First-principles data

formula; symmetry; system; method; surface energy [J m⁻²]
CaCrF5; C2/c; (001) surface, ending in half a plane of CaF over F; r2SCAN+U; 0.88
FeVO4·H2O; P-1; (001) surface, ending in O over O and FeH2; r2SCAN+U; 0.28
Ag2SnTeSe2; Cmc21; (110)-oriented surface, half a plane of Se termination above Ag; r2SCAN+rVV10; 0.42
thorium molybdenum boride ThMoB4; Cmmm; (110)-oriented surface, 2 B termination above Th; r2SCAN; 2.26
Ba2ZrTiO6; Fm-3m; (210) surface, ending in half a plane of Ba2O2 over ZrTiO4; r2SCAN; 1.30
zinc palladium fluoride ZnPdF6; R-3; (0001)-oriented surface, half a plane of Zn termination above 3 F; r2SCAN; 0.67
ε-NiIn; -; (10-10)-oriented surface, half a plane of NiIn termination above In; r2SCAN; 1.33
NpAsS; P21/m; (001)-oriented surface, S termination above Np; r2SCAN; 0.58
calcium lead uranium oxide CaPb2UO6; P21/c; (010)-oriented surface, O termination above O; r2SCAN; 0.63
Ta4SiC2; Cmcm; (001)-oriented surface, half a plane of TaSi termination above Ta; r2SCAN; 2.61
barite-type PbSO4; -; (001)-oriented surface, 2 O termination above S; r2SCAN; 0.40
Ca3C3Cl2; Cmcm; (010) surface, ending in half a plane of Cl over Cl; r2SCAN; 0.64
C6H8Ag2N4O6S; P-1; (11-1)-oriented surface, H (out of HO2) termination above CNO, 2 H, 2 O (out of HO2) and AgH; r2SCAN+rVV10; 0.35
Ca3Au2Bi2 intermetallic; Cmmm; (010)-oriented surface, half a plane of Ca termination above Bi; r2SCAN+rVV10; 0.78
TbOCl; P4/nmm; (001) surface, ending in Cl over Tb; r2SCAN; 0.19
potassium rhodium phosphide KRh2P2; I4/mmm; (103)-oriented surface, Rh termination above P; r2SCAN; 0.84
molybdenum iron boride MoFe2B4; Immm; (112)-oriented surface, B termination above FeB; r2SCAN; 2.02
Eu2SiN3; Cmce; (001)-oriented surface, N termination above Eu; r2SCAN; 1.46
gadolinium uranium sulfide Gd2US5; Pnma; (100)-oriented surface, half a plane of S termination above U; r2SCAN; 0.88
yttrium copper antimonide YCuSb2; P4/nmm; (101)-oriented surface, Sb termination above CuSb; r2SCAN; 0.77
ordered Hf0.25Ti0.75O2; P-1; (01-1)-oriented surface, TiO termination above half a plane of O and 2 O; r2SCAN; 1.04
6H-perovskite Ba3CaRu2O9; -; (10-10)-oriented surface, half a plane of Ba2Ca2 termination above O; r2SCAN; 1.03
β-Al2TiO5; -; (011)-oriented surface, O termination above TiO; r2SCAN; 0.99
barium palladium antimonide BaPd2Sb2; P4/nmm; (100)-oriented surface, BaPd2Sb2 termination above BaPd2Sb2; r2SCAN; 0.66